DFT results

[r2SCAN meta-GGA] V5Zn (C2/m): states at the Fermi level per eV per atom of its element (V 3d) = 0.89, states at the Fermi level per eV per atom of its element (Zn 3d) = 0.026
[r2SCAN meta-GGA] Sc₂Mn₁₂Si₇ (P6̄, hexagonal): states at the Fermi level per eV per atom of its element (Sc 3d) = 0.31, states at the Fermi level per eV per atom of its element (Mn 3d) = 0.44, states at the Fermi level per eV per atom of its element (Si 3p) = 0.14
[r²SCAN+rVV10] BaZnSb2 (I4/mmm): states at the Fermi level per eV per atom of its element (Ba 5d) = 0.13, states at the Fermi level per eV per atom of its element (Zn 3d) = 0.001, states at the Fermi level per eV per atom of its element (Sb 5s) = 0.011, states at the Fermi level per eV per atom of its element (Sb 5p) = 0.16
[r2SCAN meta-GGA] Y₂CoNi₃P₄ (P4̄m2, tetragonal): states at the Fermi level per eV per atom of its element (Y 4d) = 0.21, states at the Fermi level per eV per atom of its element (Co 3d) = 0.23, states at the Fermi level per eV per atom of its element (Ni 3d) = 0.20, states at the Fermi level per eV per atom of its element (P 3p) = 0.14
[r2SCAN meta-GGA] Y₂FePtC (P4/mmm, tetragonal): states at the Fermi level per eV per atom of its element (Y 4d) = 0.59, states at the Fermi level per eV per atom of its element (Fe 3d) = 0.49, states at the Fermi level per eV per atom of its element (Pt 5d) = 0.17, states at the Fermi level per eV per atom of its element (C 2p) = 0.18
[r²SCAN+U+rVV10] Fe₂ICl₆ (C2/c, monoclinic): states at the Fermi level per eV per atom of its element (Fe 3d) = 0.017, states at the Fermi level per eV per atom of its element (I 5p) = 0.88, states at the Fermi level per eV per atom of its element (Cl 3p) = 0.003
[r2SCAN meta-GGA] Cu₁₉Ge₁₆ (P1, triclinic): states at the Fermi level per eV per atom of its element (Cu 3d) = 0.13, states at the Fermi level per eV per atom of its element (Ge 4s) = 0.10, states at the Fermi level per eV per atom of its element (Ge 4p) = 0.45
[r2SCAN meta-GGA] YSc2Ni (Immm): states at the Fermi level per eV per atom of its element (Y 4d) = 0.91, states at the Fermi level per eV per atom of its element (Sc 3d) = 1.14, states at the Fermi level per eV per atom of its element (Ni 3d) = 0.41
[r2SCAN meta-GGA] MnCo₃P₄ (Pm, monoclinic): states at the Fermi level per eV per atom of its element (Mn 3d) = 0.37, states at the Fermi level per eV per atom of its element (Co 3d) = 0.24, states at the Fermi level per eV per atom of its element (P 3p) = 0.078
[r2SCAN meta-GGA] Mn₂Rh₅ZnB₂ (P4/mbm, tetragonal): states at the Fermi level per eV per atom of its element (Mn 3d) = 0.15, states at the Fermi level per eV per atom of its element (Rh 4d) = 0.42, states at the Fermi level per eV per atom of its element (Zn 3d) = 0.015, states at the Fermi level per eV per atom of its element (B 2p) = 0.14
[r2SCAN meta-GGA] ScMoAl (Amm2, orthorhombic): states at the Fermi level per eV per atom of its element (Sc 3d) = 0.76, states at the Fermi level per eV per atom of its element (Mo 4d) = 0.82, states at the Fermi level per eV per atom of its element (Al 3p) = 0.26
[r2SCAN meta-GGA] V₆SiSb (Pm3̄, cubic): states at the Fermi level per eV per atom of its element (V 3d) = 1.25, states at the Fermi level per eV per atom of its element (Si 3p) = 0.12, states at the Fermi level per eV per atom of its element (Sb 5s) = 0.011, states at the Fermi level per eV per atom of its element (Sb 5p) = 0.092
[r2SCAN meta-GGA] SrMg₁₂ (I4/mmm, tetragonal): states at the Fermi level per eV per atom of its element (Sr 4d) = 0.95
[r2SCAN meta-GGA] Cu₂HfIn (P6₃/mmc, hexagonal): states at the Fermi level per eV per atom of its element (Cu 3d) = 0.078, states at the Fermi level per eV per atom of its element (Hf 5d) = 0.69, states at the Fermi level per eV per atom of its element (In 5s) = 0.013, states at the Fermi level per eV per atom of its element (In 5p) = 0.28
[r2SCAN meta-GGA] CaPd₂F₁₁ (I4/mcm, tetragonal): states at the Fermi level per eV per atom of its element (Ca 3d) = 0.013, states at the Fermi level per eV per atom of its element (Pd 4d) = 1.67, states at the Fermi level per eV per atom of its element (F 2p) = 0.55
[r2SCAN meta-GGA] Sc₄Co₃ (R3̄m, rhombohedral): states at the Fermi level per eV per atom of its element (Sc 3d) = 0.28, states at the Fermi level per eV per atom of its element (Co 3d) = 0.23
[r2SCAN meta-GGA] Sc₄ZnSnN₂ (P6̄m2, hexagonal): states at the Fermi level per eV per atom of its element (Sc 3d) = 0.88, states at the Fermi level per eV per atom of its element (Zn 3d) = 0.015, states at the Fermi level per eV per atom of its element (Sn 5s) = 0.023, states at the Fermi level per eV per atom of its element (Sn 5p) = 0.21, states at the Fermi level per eV per atom of its element (N 2p) = 0.055
[r2SCAN meta-GGA] Ca₂Ni₃ZnGe₄ (P4̄m2, tetragonal): states at the Fermi level per eV per atom of its element (Ca 3d) = 0.31, states at the Fermi level per eV per atom of its element (Ni 3d) = 0.52, states at the Fermi level per eV per atom of its element (Zn 3d) = 0.019, states at the Fermi level per eV per atom of its element (Ge 4s) = 0.030, states at the Fermi level per eV per atom of its element (Ge 4p) = 0.41
[r2SCAN meta-GGA] TaCo (P63/mmc): states at the Fermi level per eV per atom of its element (Ta 5d) = 0.68, states at the Fermi level per eV per atom of its element (Co 3d) = 0.78
[r²SCAN+rVV10] Sr₂Ag₄SnBi₃ (P4̄m2, tetragonal): states at the Fermi level per eV per atom of its element (Sr 4d) = 0.21, states at the Fermi level per eV per atom of its element (Ag 4d) = 0.071, states at the Fermi level per eV per atom of its element (Sn 5s) = 0.080, states at the Fermi level per eV per atom of its element (Sn 5p) = 0.43, states at the Fermi level per eV per atom of its element (Bi 6s) = 0.017, states at the Fermi level per eV per atom of its element (Bi 6p) = 0.46
[r2SCAN meta-GGA] Sc₆Ni₅Ag (Cmmm, orthorhombic): states at the Fermi level per eV per atom of its element (Sc 3d) = 0.60, states at the Fermi level per eV per atom of its element (Ni 3d) = 0.46, states at the Fermi level per eV per atom of its element (Ag 4d) = 0.075
[r2SCAN meta-GGA] CaPdGa₃ (Cmcm, orthorhombic): states at the Fermi level per eV per atom of its element (Ca 3d) = 0.23, states at the Fermi level per eV per atom of its element (Pd 4d) = 0.15, states at the Fermi level per eV per atom of its element (Ga 4s) = 0.032, states at the Fermi level per eV per atom of its element (Ga 4p) = 0.22
[r²SCAN+rVV10] La₆GeSb₂Se₃ (C2/m, monoclinic): states at the Fermi level per eV per atom of its element (La 5d) = 0.52, states at the Fermi level per eV per atom of its element (La 4f) = 0.081, states at the Fermi level per eV per atom of its element (Ge 4s) = 0.001, states at the Fermi level per eV per atom of its element (Ge 4p) = 0.12, states at the Fermi level per eV per atom of its element (Sb 5s) = 0.001, states at the Fermi level per eV per atom of its element (Sb 5p) = 0.085
[r2SCAN meta-GGA] cubic antiperovskite Ni₃ZnN: states at the Fermi level per eV per atom of its element (Ni 3d) = 0.59, states at the Fermi level per eV per atom of its element (Zn 3d) = 0.003, states at the Fermi level per eV per atom of its element (N 2p) = 0.40
[r2SCAN meta-GGA] Ca₂AlSn₂ (C2/m, monoclinic): states at the Fermi level per eV per atom of its element (Ca 3d) = 0.25, states at the Fermi level per eV per atom of its element (Al 3p) = 0.16, states at the Fermi level per eV per atom of its element (Sn 5s) = 0.032, states at the Fermi level per eV per atom of its element (Sn 5p) = 0.28
[r2SCAN meta-GGA] Sr₃Ag₇Al₂ (R3̄m, rhombohedral): states at the Fermi level per eV per atom of its element (Sr 4d) = 0.80, states at the Fermi level per eV per atom of its element (Ag 4d) = 0.048, states at the Fermi level per eV per atom of its element (Al 3p) = 0.50
[r2SCAN meta-GGA] La₂Mn₂Co₁₅ (R3̄m, rhombohedral): states at the Fermi level per eV per atom of its element (La 5d) = 0.38, states at the Fermi level per eV per atom of its element (La 4f) = 0.060, states at the Fermi level per eV per atom of its element (Mn 3d) = 0.25, states at the Fermi level per eV per atom of its element (Co 3d) = 0.54
[r2SCAN meta-GGA] Pd₂CuZn₉ (P1̄, triclinic): states at the Fermi level per eV per atom of its element (Pd 4d) = 0.16, states at the Fermi level per eV per atom of its element (Cu 3d) = 0.068, states at the Fermi level per eV per atom of its element (Zn 3d) = 0.006
[r2SCAN meta-GGA] Cr3Si-type Nb₃Rh: states at the Fermi level per eV per atom of its element (Nb 4d) = 0.55, states at the Fermi level per eV per atom of its element (Rh 4d) = 0.39
[r2SCAN meta-GGA] Zr₁₁Co₄In₉ (Cmmm, orthorhombic): states at the Fermi level per eV per atom of its element (Zr 4d) = 0.59, states at the Fermi level per eV per atom of its element (Co 3d) = 0.27, states at the Fermi level per eV per atom of its element (In 5s) = 0.014, states at the Fermi level per eV per atom of its element (In 5p) = 0.14
[r2SCAN meta-GGA] SrLaMg2Rh (P4/mmm): states at the Fermi level per eV per atom of its element (Sr 4d) = 0.72, states at the Fermi level per eV per atom of its element (La 5d) = 0.89, states at the Fermi level per eV per atom of its element (La 4f) = 0.098, states at the Fermi level per eV per atom of its element (Rh 4d) = 0.30
[r2SCAN meta-GGA] Co₅Ru (Cm, monoclinic): states at the Fermi level per eV per atom of its element (Co 3d) = 0.58, states at the Fermi level per eV per atom of its element (Ru 4d) = 0.59